First-principles data

t-Hf$_{0.5}$Zr$_{0.5}$O$_2$:Ho (P42/nmc) with 18.8% Ho on the cation sublattice and 4.69% charge-compensating V_O on the O sublattice, zero stress, one Hf$_{13}$Zr$_{13}$Ho$_6$O$_{61}$ special quasirandom structure (SQS) by r2SCAN+rVV10 (remark: the tetragonal cell is distorted, and is tetragonal only on average; nearer to cubic than to tetragonal) -> mean Bader charge of Ho 2.22 e, mean Bader charge of Hf 2.73 e, mean Bader charge of Zr 2.69 e, mean Bader charge of O -1.37 e